hexagonal germanium oxide, Al(Ge)–Si(Ge) pair, charge +1, spin 1, about C1 symmetry, nucleus: O with 1 Al at 1.84 Å and 1 Ge at 1.86 Å, with the most spin by r²SCAN on HSE06 geometries (remark: in a test radical the isotropic part was over 25% off the all-electron value) → a_iso(¹⁷O) -43.3 MHz, anisotropic ¹⁷O hyperfine coupling constant b (A∥ = a + 2b) -55.6 MHz
cubic boron monoarsenide, interstitial hafnium diffusion, path: the lowest for long-range travel, charge +2 by HSE06 (remark: not checked against measurements) → diffusion barrier 2.45 eV, activation volume for migration (positive when the barrier increases with pressure) 3.0 Å³, rate of change of the diffusion barrier with equibiaxial tensile strain in the (001) plane, lowest value over orientations -67 meV/%, highest slope of migration energy vs. tensile biaxial strain in the (001) plane among hop orientations 10 meV/%, lowest (signed) strain coefficient of the migration energy among orientations, under uniaxial tension along [110] -215 meV/%, max. dE_m/dε over orientations (uniaxial stress ∥ [110], tensile ε > 0) 149 meV/%
Si₃N₄/Si(111) stack, N vacancy (charge 0; spin moment 1 μB; 1.2 Å into the amorphous Si3N4 from the interface; nearest its centre are Si at 1.6 Å, Si at 1.8 Å and Si at 2.2 Å) in a stack by PBEsol on HSE06 geometries (remark: atoms' shifts narrowly missed their lab check; one small model of the interface) → defect-induced initial-state Si 2p CLS of a single atom at 3.5 Å from the centre of the defect 0.08 eV, defect-induced initial-state N 1s CLS of a single atom at 3.5 Å from the centre of the defect 0.03 eV, defect-induced initial-state Si 2p CLS of a single atom at 3.7 Å from the centre of the defect -0.08 eV, defect-induced ΔEB(N 1s) (initial state, one atom 3.7 Å from the defect center, lower of 2 distinct values there) 0.02 eV, defect-induced N 1s core-level binding energy shift (initial-state approximation, single atom at 3.7 Å from the defect centre, higher-valued of 2 groups there) 0.10 eV
reconstructed amorphous SiO₂ with OH, plus 0.7 HF per nm², recoil ejection of SiF(OH) from the surface, whole SiF(OH) group kicked along the outward surface normal, 2 Si–O bonds to the surface, group's Si atom 2.58 Å below the topmost atom, 1.45 nm² cell, 0 K by RPBE on r²SCAN geometries (remark: not checked against measurements; a learned potential made the glass) → ΔE for removal of neutral SiF(OH) to infinity (all atoms frozen) 9.63 eV